First-principles data

crystal  functional  length of the Ga-Cl bond to the dissociating ligand before dissociation [angstrom]  total Wiberg-Mayer bond index to the leaving ligand  inverse compliance constant of the breaking bond [N/m]  q_Bader(leaving ligand) in the reactant [e]  electronic bond dissociation energy without fragment relaxation [kJ mol⁻¹]
gas-phase reaction GaHCl2 → GaHCl + Cl  PBE0-D3(BJ)  2.119  1.00  253  -0.58  430
gas-phase reaction GaCl2(NEt2) → GaCl(NEt2) + Cl  PBE0-D3(BJ)  2.120  0.97  250  -0.58  429
gas-phase reaction GaCpCl2 → GaCpCl + Cl  PBE0-D3(BJ)  2.139  0.94  232  -0.59  421